Simulation summary

formula	symmetry	method	result
Sr$_3$Pd$_3$Bi$_4$	I$\bar{4}$3d	r2SCAN+rVV10	atomic volume 27 A^3/atom
Na$_4$P$_2$Se$_6$	Cmce	r2SCAN + spin-orbit coupling	r2SCAN gap with SOC 2.31 eV
Lu2CuB4O10	#14	r²SCAN	B/G ratio 1.71; speed of sound (longitudinal) 7.37 km s⁻¹; transverse sound velocity 4.22 km s⁻¹; mean acoustic wave velocity 4.69 km s⁻¹; Debye temp. 675 K; minimum lattice thermal conductivity 2.1 W m-1 K-1
YCoGe$_3$	Cmmm	r²SCAN	calculated electronic band gap 0.0 eV
IrPdPt$_2$	P4/mmm	r²SCAN	average interband dielectric loss factor ε″ over the 800–2500 nm band 81
CaMg$_5$Bi$_4$	P$\bar{3}$m1	r2SCAN+rVV10	energy spacing of the two uppermost valence bands 0.13 eV
Ba$_3$NiO$_5$	I4/mcm	r2SCAN+U	⟨V$_{Bader}$⟩(Ba) 22.9 Å^3; ⟨V$_{Bader}$⟩(Ni) 9.2 Å^3; ⟨V$_{Bader}$⟩(O) 15.0 Å^3
Cu$_3$SeS$_2$	Cmcm	r²SCAN	principal EFG component V$_{zz}$ at the Se site -0.79 ×10²¹ V/m²; electric field gradient asymmetry η at the selenium nucleus 0.13; principal EFG component V$_{zz}$ at the S site 20.0 ×10²¹ V/m²; electric field gradient asymmetry η at the sulfur nucleus 0.04; magnitude of C$_Q$(S) 33.5 MHz; maximum sulfur nuclear quadrupole resonance (NQR) frequency 16.8 MHz
Ti$_2$PTe	R3m	r²SCAN	imaginary part of the interband dielectric function at 3 eV 14; imaginary part of the interband dielectric function at 5 eV 7.2
Bi$_2$ZnO$_6$	P$\bar{3}$1m	r²SCAN	energy spacing of the two uppermost valence bands 0.02 eV
Bi$_5$CoFe$_4$O$_{15}$	P1	HSE06	size of the largest magnetic moment inside any iron atomic sphere 3.81 μ_B; size of the largest magnetic moment inside any cobalt atomic sphere 2.81 μ_B; size of the largest magnetic moment inside any oxygen atomic sphere 0.37 μ_B
Na2CeCrF8	P-1	HSE06	size of the largest magnetic moment inside any chromium atomic sphere 2.42 μ_B; size of the largest magnetic moment inside any cerium atomic sphere 0.92 μ_B
Sc$_2$Pt$_4$GaSi$_3$	P$\bar{4}$m2	r²SCAN	imaginary part of the interband dielectric function at 0.5 eV 57; imaginary part of the interband dielectric function at 0.75 eV 24; imaginary part of the interband dielectric function at 1 eV 23; imaginary part of the interband dielectric function at 1.25 eV 19; imaginary part of the interband dielectric function at 1.5 eV 18; imaginary part of the interband dielectric function at 2 eV 14
MgHfZr	I4mm	r²SCAN	400–700 nm absorption cross section per volume of a sphere in water in the small-particle limit 13 μm²/μm³; 700–1350 nm absorption cross section per volume of a sphere in water in the small-particle limit 4.4 μm²/μm³
Ir$_2$VSi	P4/mmm	r²SCAN	λ$_{dip}$ (reflectance) 470 nm; reflectance at the local minimum of the reflection spectrum 49 %
RbMnNpO6	P312	r²SCAN	energy separation to the next valence band of the same spin 0.03 eV